Q: What does r²SCAN give for ordered AuBS0.5TeSe0.5 [C2] (remark: without LO-TO splitting)?
A: The highest-frequency Γ mode without LO–TO splitting is 613 cm^-1.

Task: estimate the GGA-PBEsol result for Mn2GeS4 [I-42m] (constrained to the Mn2GeSe4 lattice) (remark: without LO-TO splitting).
Answer: highest-frequency Γ mode without LO–TO splitting 336 cm^-1

Task: estimate the EAM (force field) result for ordered Ta5Mo0.5W0.5 [C2/m] (+1.5% biaxial strain parallel to (001)) (remark: without LO-TO splitting).
Answer: highest-frequency Γ mode without LO–TO splitting 195 cm^-1

Task: estimate the r²SCAN result for PbIn2CaBr6 [R3] (-1.5% [0001] uniaxial strain) (remark: without LO-TO splitting).
Answer: highest-frequency Γ mode without LO–TO splitting 183 cm^-1